Simulation summary

Task: estimate the r2SCAN result for the complex formed by a vacant S site and a Cl atom occupying a S lattice site in 2H-WS₂ (2H polytype, at the measured lattice, charge +1, atom: S with 3 W at 2.39 to 2.41 Å, 3.1 Å from the defect).
Answer: net Bader charge on S in the ground state -0.65 e and shift in the QTAIM atomic charge of S from its value in the defect-free crystal 0.03 e